Simulation summary

1. In2Ga4NP4As (space group P1), +1% biaxial strain in the (100) plane: DFT-LDA (remark: doubtful: the gap is so narrow that the bands may be crossed or inverted) calculated smallest direct gap 0.021 eV
2. CdRh$_{2}$ (space group Fd$\bar{3}$m, No. 227): DFT (PBEsol) density of states within about 0.2 eV of the Fermi level 1.222 states/eV per atom
3. HgTe$_{3}$Zn$_{2}$ (space group I2$_{1}$2$_{1}$2$_{1}$, No. 24): DFT (PBEsol) density of states within about 0.4 eV of the Fermi level 0.057 states/eV per atom
4. InP: hybrid DFT (HSE06) calculated band gap 1.4 eV; vs lab value: band gap = 1.35 eV (cubic (-43m))